Computed values

PBEsol predicts that NaCl-type MgO with 2 Ge on Mg sites and 2 vacant Mg sites in 16 formula units (lowest arrangement found, stress-free, space group P4mm, pseudocubic axes a ≤ b ≤ c, single domain at 0 K and fixed strain) (remark: not checked against measurements; functionals disagree on whether it's polar; seems to include a switch that may be irreversible; r2SCAN+rVV10 misses the rise in permittivity seen in real (Be,Mg)O films) has a dielectric constant along a between fields of ±1 MV/cm of 86.3, an electric-field-induced polarisation at 1 MV/cm along the stiffer of the ±a directions of 1.66 μC cm⁻², a volumetric energy density on charging to 1 MV cm⁻¹ in the dielectrically stiffer sense along a of 0.79 J/cm³, a P_ind at 1 MV/cm along the more polarizable of +a and −a of 13.46 μC cm⁻² and a W_st (1 MV/cm, E ∥ a, softer sense) of 0.77 J/cm³.
PBEsol gives perovskite BaZrO3 with 1 Ga for Zr and 1 F for O in 8 formula units (lowest arrangement found, stress-free, space group P1, pseudocubic axes a ≤ b ≤ c, single domain at 0 K and fixed strain) (remark: not checked against measurements; functionals disagree on whether it's polar; the cell is polar, so this may be a frozen ferroelectric's response; its symmetry isn't settled) a secant permittivity along c between ±1 MV/cm of 50.5, a P_ind (1 MV/cm, c axis, stiffer polarity) of 4.35 μC cm⁻², a dielectric energy density at 1 MV/cm along the stiffer of the ±c directions of 2.18 J/cm³, an induced polarization at 1 MV/cm in the softer direction along the c axis of 4.41 μC cm⁻² and a stored energy density W at E = 1 MV/cm (E ∥ c, softer sense) of 2.21 J/cm³.
PBEsol gives a rutile TiO2 supercell (16 formula units) containing 1 oxygen vacancy and 2 La substituting for Ti (lowest arrangement found, stress-free, space group P1, the ideal rutile cell's axes a ≤ b, single domain at 0 K and fixed strain) (remark: the same calculation in r2SCAN+rVV10 missed its lab check; the rutile cell is partly reconstructed; the rutile cell can't hold a distortion that may lower it; the cell is polar, so this may be a frozen ferroelectric's response; undoped rutile TiO2 comes out much too soft) a secant permittivity along c between ±1 MV/cm of 130, a P_ind (1 MV/cm, c axis, stiffer polarity) of 9.82 μC cm⁻², a dielectric energy density at 1 MV/cm along the stiffer of the ±c directions of 4.28 J/cm³, an induced polarization at 1 MV/cm in the softer direction along the c axis of 13.06 μC cm⁻² and a stored energy density W at E = 1 MV/cm (E ∥ c, softer sense) of 5.41 J/cm³.
LDA predicts that rock-salt MgO with 2 Zn for Mg in 16 formula units (one quasi-random cell, stress-free, space group Fmmm, pseudocubic axes a ≤ b ≤ c, single domain at 0 K and fixed strain) (remark: not checked against measurements; r2SCAN+rVV10 misses the rise in permittivity seen in real (Be,Mg)O films) has a secant permittivity along c between ±1 MV/cm of 10.6, a field-induced polarization at 1 MV/cm along the c axis of 0.85 μC cm⁻² and a stored energy density ∫E dP from 0 to 1 MV/cm along c of 0.42 J/cm³.
PBEsol predicts that rutile TiO2 with 1 La for Ti and 1 interstitial Li in 16 formula units (lowest arrangement found, stress-free, space group P1, the ideal rutile cell's axes a ≤ b, single domain at 0 K and fixed strain) (remark: the same calculation in r2SCAN+rVV10 missed its lab check; the rutile cell is partly reconstructed; the rutile cell can't hold a distortion that may lower it; the cell is polar, so this may be a frozen ferroelectric's response; undoped rutile TiO2 comes out much too soft) has a secant permittivity along c between ±1 MV/cm of 213, a P_ind (1 MV/cm, c axis, stiffer polarity) of 17.59 μC cm⁻², a dielectric energy density at 1 MV/cm along the stiffer of the ±c directions of 8.38 J/cm³, an induced polarization at 1 MV/cm in the softer direction along the c axis of 20.04 μC cm⁻² and a stored energy density W at E = 1 MV/cm (E ∥ c, softer sense) of 9.45 J/cm³.
r2SCAN+rVV10 with PBEsol's Born charges and ε∞ gives anatase TiO2:La,P (1 La and 1 P at Ti sites, 16-formula-unit cell) (lowest arrangement found, stress-free, space group P1, the ideal anatase cell's axes a ≤ b, single domain at 0 K and fixed strain) (remark: this method missed its lab check; the cell is polar, so this may be a frozen ferroelectric's response) a b-axis large-signal dielectric constant κ for a ±1 MV/cm field swing of 50.4, a change in b-axis polarization from 0 to 1 MV/cm, for the stiffer sign of the field of 4.12 μC cm⁻², an energy-storage density W at E = 1 MV/cm (E ∥ b, stiffer polarity) of 2.03 J/cm³, an induced polarisation along the b axis at 1 MV/cm (softer polarity) of 4.62 μC cm⁻² and a W_st (1 MV/cm, E ∥ b, softer sense) of 2.35 J/cm³.
r2SCAN+rVV10 with PBEsol's Born charges and ε∞ gives anatase TiO2:B,Ta (1 B and 1 Ta at Ti sites, 16-formula-unit cell) (lowest arrangement found, stress-free, space group P1, the ideal anatase cell's axes a ≤ b, single domain at 0 K and fixed strain) (remark: this method missed its lab check; the cell is polar, so this may be a frozen ferroelectric's response) a b-axis large-signal dielectric constant κ for a ±1 MV/cm field swing of 51.3, a change in b-axis polarization from 0 to 1 MV/cm, for the stiffer sign of the field of 4.43 μC cm⁻², an energy-storage density W at E = 1 MV/cm (E ∥ b, stiffer polarity) of 2.20 J/cm³, an induced polarisation along the b axis at 1 MV/cm (softer polarity) of 4.47 μC cm⁻² and a W_st (1 MV/cm, E ∥ b, softer sense) of 2.23 J/cm³.
LDA gives a perovskite-type BaTiO3/CaTiO3 superlattice with (001) interfaces (1 and 1 cation planes in turn, stress-free, space group Aem2, pseudocubic axes a ≤ b, single domain at 0 K and fixed strain) (remark: the same calculation in r2SCAN+rVV10 missed its lab check; the cell is polar, so this may be a frozen ferroelectric's response) an out-of-plane dielectric constant between fields of ±1 MV/cm of 141, an out-of-plane ΔP at E = 1 MV/cm of 12.37 μC cm⁻² and a W_st (1 MV/cm, E ⊥ layers) of 5.49 J/cm³.
PBEsol predicts that perovskite SrZrO3 with 1 La and 1 Na both substituting for Sr per 8 formula units (lowest arrangement found, stress-free, space group Pm, pseudocubic axes a ≤ b ≤ c, single domain at 0 K and fixed strain) (remark: not checked against measurements; the cell is polar, so this may be a frozen ferroelectric's response) has a b-axis large-signal dielectric constant κ for a ±1 MV/cm field swing of 37.2, a change in b-axis polarization from 0 to 1 MV/cm, for the stiffer sign of the field of 3.17 μC cm⁻², an energy-storage density W at E = 1 MV/cm (E ∥ b, stiffer polarity) of 1.57 J/cm³, an induced polarisation along the b axis at 1 MV/cm (softer polarity) of 3.24 μC cm⁻² and a W_st (1 MV/cm, E ∥ b, softer sense) of 1.61 J/cm³.
PBEsol gives anatase TiO2:Zn,Sb (4 Zn and 8 Sb at Ti sites, 12-formula-unit cell) (lowest arrangement found, stress-free, space group Cm, the ideal anatase cell's axes a ≤ b, single domain at 0 K and fixed strain) (remark: the same calculation in r2SCAN+rVV10 missed its lab check; the gap is narrow, which makes responses unsure) a b-axis large-signal dielectric constant κ for a ±1 MV/cm field swing of 12.4, an induced polarisation along the b axis at 1 MV/cm of 1.01 μC cm⁻² and an energy storage density at 1 MV/cm along b of 0.51 J/cm³.